[WO₄]²⁻ in aqueous solution (tetrahedral configuration, multiplicity 1) was studied in ωB97M-V/SMD//B3LYP-D4 with 12 explicit outer waters, where its mean sum of IAO partial charges on the outer water molecules equals -0.58 e.
The etch step (*Si)3Si(NH2) + H2O(g) → (*Si)2Si(NH2)(OH) + *SiH (H2O breaking the Si-Si back bond) on H/Si(111) at a coverage of one H on every top-layer Si atom (lateral cell size: 1.15 nm²) was studied in transition-state theory on HSE06-D3(BJ)//r²SCAN+rVV10 (remark: r2SCAN+rVV10 missed its lab check on barriers), where its log10 of the reaction rate per free site in s⁻¹ from the gas phase at 1 Torr and 25 °C equals -27.3, its log10 of the reaction rate per free site in s⁻¹ from the gas phase at 1 Torr and 250 °C equals -14.9, its log10 of the reaction rate per free site in s⁻¹ from the gas phase at 1 Torr and 600 °C equals -8.2, its base-10 logarithm of the first-order rate constant in s⁻¹ for reaction of the adsorbed reactant at 25 °C equals -22.0 and its base-10 logarithm of the first-order rate constant in s⁻¹ for reaction of the adsorbed reactant at 250 °C equals -8.1.